Calculated properties

Formula	Symmetry	Case	Functional	Result
rock salt SnSe	Fm-3m	Y atom occupying a Sn lattice site (Y<sub>Sn</sub>), substituted fraction x = 1/16	DFT-HSE06	calculated gap between filled and empty levels 0.000 eV
tavorite FeLiSO<sub>4</sub>F	P-1	-	DFT-HSE06	calculated gap between filled and empty levels 4.145 eV; largest spin moment on one atom 3.587 μB
PtHfGe	Pnma	Ga atom occupying a Ge lattice site (Ga<sub>Ge</sub>), substituted fraction x = 1/8	TPSS	calculated gap between filled and empty levels 0.000 eV
BaSi<sub>2</sub>	P4<sub>3</sub>32	Sc atom occupying a Ba lattice site (Sc<sub>Ba</sub>), substituted fraction x = 1/8	N12	calculated gap between filled and empty levels 0.000 eV